Simulation summary

r2SCAN+U predicts that Cs₂TlV₃F₁₂ [P1̄, no. 2] has an electron effective mass along an axis tilted 8 degrees from [11̄0] of 16 m_0.

r2SCAN meta-GGA predicts that CrMn₂Rh₉ [P4/mmm, no. 123] has a theoretical Eg of 0.0 eV.

r2SCAN+rVV10 predicts that (H₃O)SbF₆ [I2₁3, no. 199] has a hydrostatic pressure coefficient of the energy gap of -15.7 meV/GPa, a theoretical hydrostatic deformation potential of the gap (dE_g/dlnV) of 0.41 eV, a theoretical direct-gap volume deformation potential aV of -0.65 eV and a bulk modulus (K) of 26.1 GPa.

r2SCAN meta-GGA gives Ti5In4Al [P4/mmm] an average Bader volume of Ti of 13.8 Å³, an average Bader volume of In of 24.1 Å³ and an average Bader volume of Al of 19.8 Å³.

r2SCAN meta-GGA gives HfCo₆Al₅ [Cmmm, no. 65] a formation energy from the elements of -0.5 eV per atom.

r2SCAN+rVV10 gives LiScGeS₃ [P2₁/m, no. 11] a CBM effective mass of 1.00 m_0.

r2SCAN meta-GGA gives La₄Rh₃Zn [Pmm2, no. 25] an interband ε2 at 3 eV of 15 and an interband ε2 at 5 eV of 7.1.

HSE06 hybrid DFT predicts that La₂Ga₄O₉ [Pbam, no. 55] has a theoretical Eg of 4.5 eV.

HSE06 hybrid DFT predicts that La₃Ti₃O₈Se₂ [P2₁/m, no. 11] has a theoretical Eg of 1.8 eV.

r2SCAN meta-GGA predicts that V₃RuRh₄ [Amm2, no. 38] has a first-neighbor distance r(V–Rh) of 2.61 angstrom and a first-neighbor distance r(V–Ru) of 2.63 angstrom.

r2SCAN+rVV10 predicts that TiNbSe4 [P2/m] has an abs(CQ) for Nb of 50.0 MHz and a highest Nb NQR frequency of 8.32 MHz.

r2SCAN meta-GGA predicts that Pd2InGa5 [Immm] has an abs(CQ) for In of 407 MHz and a highest In NQR frequency of 67.6 MHz.

r2SCAN meta-GGA gives TiTaSi [Fddd, no. 70] an abs(CQ) for Ta of 354 MHz, a highest Ta NQR frequency of 69.5 MHz, a Si-site Vzz of 4.06 ×10²¹ V/m² and an asymmetry parameter of the electric field gradient at Si of 0.31.

r2SCAN+rVV10 gives PtAt2Br2 [Cmmm] an electron effective mass along a of 0.19 m_0, an electron m* (∥ b) of 0.43 m_0 and an electron m* (∥ c) of 0.43 m_0.

r2SCAN meta-GGA predicts that TaNiAu2 [P4mm] has a V/N of 16 A^3/atom.

r2SCAN meta-GGA gives Sr₂Ag₃Sn [Cm, no. 8] a bulk elastic modulus of 45 GPa.